First-principles data

hydroxylated monoclinic ZrO2(-111), with 4.5 bridging OH per nm², surface O atom (bonded to 3 Zr, and to C of the adsorbate; 1.2 Å below the adsorbate-free surface's top heavy atom) beside intact adsorbed CO2, coverage 0.75 per nm² by r2SCAN ΔSCF on r2SCAN+rVV10 geometries (remark: its lab check passed, but had no case like this; a bond of the surface opens) -> O 1s binding energy (referenced to the vacuum level of the adsorbate-free surface, calibrated to one measured line) 536.76 eV, O 1s binding energy shift relative to the substrate peak 2.10 eV, O 1s XPS shift due to initial-state effects, measured from the substrate's own peak 1.29 eV, relaxation contribution to the O 1s chemical shift with respect to the substrate peak 0.81 eV
SiO2(101) (α-cristobalite, single SiOH: 4.9 nm⁻²), surface O atom (bonded to Si, and to Si of the adsorbate; 0.1 Å above the adsorbate-free surface's top heavy atom) beside the adsorbed product of the step O-SiH(NMe2)2* + NH3 → O-SiH(NH2)(NMe2)* + HNMe2 (earlier: SiH(NMe2)3 binds at O-H and loses NMe2 as HNMe2), at a coverage of 0.61/nm² by r2SCAN ΔSCF on r2SCAN+rVV10 geometries (remark: its lab check passed, but had no case like this; the product may have lower forms) -> O 1s binding energy (referenced to the vacuum level of the adsorbate-free surface, calibrated to one measured line) 537.96 eV, O 1s binding energy shift relative to the substrate peak -0.01 eV, O 1s XPS shift due to initial-state effects, measured from the substrate's own peak -0.06 eV, relaxation contribution to the O 1s chemical shift with respect to the substrate peak 0.05 eV
bare m-HfO2(-111) surface, surface O atom (bonded to 3 Hf, and to Mg of the adsorbate; 0.6 Å below the adsorbate-free surface's top heavy atom; one of 2 alike) beside intact adsorbed MgCp2, at a coverage of 0.76/nm² by r2SCAN ΔSCF on r2SCAN+rVV10 geometries (remark: its lab check passed, but had no case like this; partly dissociated, with a bond stretched by over 18%) -> O 1s binding energy (referenced to the vacuum level of the adsorbate-free surface, calibrated to one measured line) 535.14 eV, O 1s binding energy shift relative to the substrate peak -0.34 eV, O 1s XPS shift due to initial-state effects, measured from the substrate's own peak -0.35 eV, relaxation contribution to the O 1s chemical shift with respect to the substrate peak 0.01 eV